Computed values

Task: estimate the PBE result for Cd substituting for Al in Cu2GaAlO4 [P-6m2] (16.7% Cd) (remark: doubtful).
Answer: net spin moment of the cell 0.262 μB and largest spin moment on one atom 0.042 μB

Q: What does HSE06 give for the (110) facet of TiO2(B) [C2/m, No. 12] (film 10.7 angstroms in thickness)?
A: The electron affinity is 3.98 eV.
In the lab, TiO2 (phase not stated) shows an electron affinity of 4.8 eV (single crystal, (110) face, derived from measured work function minus bulk Fermi level depth, UPS and conductivity).